Calculated properties

PBEsol+DMFT predicts that 3R-NbS2 (No. 160) (biaxially strained by +0.5% in the (0001) plane) has a largest persistent d-electron local moment in the paramagnet of 0.262 μ_B, a maximum instantaneous local moment of a d shell of 1.691 μ_B and a quasiparticle mass renormalization of 1.188.
r²SCAN gives WO3 (Pbcn) (+0.5% uniaxial strain along [100]) a lowest zone-center optical phonon frequency (negative if imaginary) of -38.21 1/cm.
HSEsol gives Hf4RhAu (P4/mmm) a cell volume per atom of 19.1 Å³/atom.
PET-OMAD-S (machine-learned potential) predicts that TiIrRhPt (No. 47) (uniaxial [100] strain of -1.5%) (remark: without LO-TO splitting) has a highest Γ-point phonon frequency of 219 1/cm.
mBEEF gives RbRaF6 (No. 200) (uniaxial [001] strain of -2%) a DOS near EF (about ±0.2 eV) of 1.361 states/eV per atom.
r²SCAN gives Be2PN3 (No. 36) (uniaxial [001] strain of +0.75%) a maximum first-shell bond length around nitrogen of 1.839 Å and an average lateral strain of -0.083 %.
HSE06 predicts that InAl3P2Sb2 (Cm) has a ΔEf of -0.41 eV atom⁻¹.
DD-PBE0 gives SrRuCdH6 (No. 8) a calculated Eg^dir of 4.048 eV.